RhNiAl2 (P4/mmm)
functional: r2SCAN
DOS within ~0.2 eV of E_F: 0.422 states/eV per atom
Fermi-surface average of v_F: 4.627 10⁵ m/s

WZrN2 (Pmma), constrained to the WMoN2 lattice
functional: optB88-vdW
DOS within ~0.2 eV of E_F: 0.249 states/eV per atom

TaW3 (Cmmm)
functional: WC
DOS within ~0.2 eV of E_F: 0.379 states/eV per atom
Fermi-surface average of v_F: 7.524 10⁵ m/s

TiAgAl2 (P3m1)
functional: PW91
DOS within ~0.2 eV of E_F: 0.947 states/eV per atom

NiPt (Pm-3m), at 1.5 GPa
functional: PBE
DOS within ~0.2 eV of E_F: 1.724 states/eV per atom
Fermi-surface average of v_F: 3.132 10⁵ m/s

FePt2Ni4 (R-3m), biaxial ε_∥ = -2.4%, (0001) plane
functional: LDA
DOS within ~0.2 eV of E_F: 1.430 states/eV per atom
spin polarisation of the electronic states near the Fermi level: -69.53 %
max. atomic spin moment m_s: 2.750 μB

Mn2P2S3Te3, sheet
functional: PBEsol
DOS within ~0.2 eV of E_F: 0.381 states/eV per atom
spin polarisation of the electronic states near the Fermi level: 47.63 %
max. atomic spin moment m_s: 3.780 μB

Pt4Pb3Si3 (P-6m2)
functional: vdW-DF-C09
DOS within ~0.2 eV of E_F: 0.453 states/eV per atom